| Formula | Symmetry | Method | Energy separation ΔE to the next valence band [eV] |
|---|---|---|---|
| orthorhombic potassium silver calcium bromide K<sub>2</sub>AgCaBr<sub>5</sub> | Cmc2<sub>1</sub>, #36 | r2SCAN+rVV10 | 0.07 |
| orthorhombic Ag1 As2 Cs1 Si1 | Cmme, #67 | r2SCAN+rVV10 | 0.34 |
| Li3CuH4 | Pmn21 | r2SCAN | 0.32 |
| Be<sub>3</sub>Al<sub>2</sub>Si<sub>6</sub>O<sub>18</sub> beryl | - | r2SCAN | 0.00 |
| rhombohedral Cs2 Mg1 O6 Se2 | R-3m, #166 | r2SCAN | 0.00 |
| HeAs2O3 | Fd-3m | r2SCAN+rVV10 | 0.00 |
| tetragonal Br5 Hg6 Se4 Tl1 | I4/m, #87 | r2SCAN+rVV10 | 0.10 |
| orthorhombic potassium platinum phosphide K<sub>2</sub>PtP<sub>2</sub> | Cmcm, #63 | r2SCAN+rVV10 | 1.09 |
| Sr2Pb(OH)8 | P21/c | r2SCAN | 0.00 |
| monoclinic zinc tin selenide ZnSn<sub>2</sub>Se<sub>4</sub> | C2, #5 | r2SCAN+rVV10 | 1.29 |
| trigonal sodium thallium zinc fluoride NaTl<sub>3</sub>Zn<sub>2</sub>F<sub>8</sub> | P-3m1, #164 | r2SCAN | 0.00 |
| LaTc3O12 | R3c | r2SCAN | 0.00 |
| rhombohedral barium calcium sulfide Ba<sub>4</sub>CaS<sub>5</sub> | R-3m, #166 | r2SCAN+rVV10 | 0.03 |
| triclinic Bi1 Cl1 F8 | P-1, #2 | r2SCAN+rVV10 | 0.01 |
| monoclinic Au1 Cl2 H3 Rb6 | C2/m, #12 | r2SCAN+rVV10 | 0.00 |
| triclinic C<sub>16</sub>H<sub>10</sub>Br<sub>12</sub> | P-1, #2 | r2SCAN+rVV10 | 0.56 |
| tetragonal zinc oxide ZnO | P4<sub>2</sub>/mnm, #136 | r2SCAN | 0.12 |
| hexagonal Mo3 S6 Se2 W1 | P-6m2, #187 | r2SCAN+rVV10 | 0.10 |
| monoclinic potassium silver lanthanum bromide KAgLa<sub>2</sub>Br<sub>8</sub> | P2/m, #10 | r2SCAN+rVV10 | 0.54 |
| tetragonal Ge1 Sn4 Te5 | I4, #79 | r2SCAN+rVV10 | 0.30 |
| C2H5N5 | P31 | r2SCAN+rVV10 | 0.00 |
| H2SO4 | P21/c | r2SCAN+rVV10 | 0.00 |
| Cs3Pr2NdSe6 | C2/m | r2SCAN+rVV10 | 0.00 |
| K2SmTbO4 | P2/m | r2SCAN | 0.00 |
| orthorhombic magnesium zinc oxide Mg<sub>2</sub>ZnO<sub>3</sub> | Cmc2<sub>1</sub>, #36 | r2SCAN | 0.01 |
| rhombohedral S1 Sb2 Te2 | R-3m, #166 | r2SCAN+rVV10 | 1.26 |
| monoclinic C<sub>7</sub>H<sub>3</sub>Cl<sub>2</sub>N | C2/m, #12 | r2SCAN+rVV10 | 0.00 |
| tetragonal cesium uranium oxide Cs<sub>2</sub>UO<sub>4</sub> | I4/mmm, #139 | r2SCAN | 0.29 |
| monoclinic As1 Cs3 Nb2 Se11 | Cc, #9 | r2SCAN+rVV10 | 0.02 |
| monoclinic C<sub>11</sub>H<sub>13</sub>BrN<sub>2</sub>O | P2<sub>1</sub>, #4 | r2SCAN+rVV10 | 0.00 |
| monoclinic C<sub>14</sub>H<sub>14</sub>Cl<sub>2</sub>N<sub>4</sub>O<sub>4</sub> | P2<sub>1</sub>/c, #14 | r2SCAN+rVV10 | 0.00 |
| monoclinic Ca3 O1 Te2 | C2/c, #15 | r2SCAN+rVV10 | 0.00 |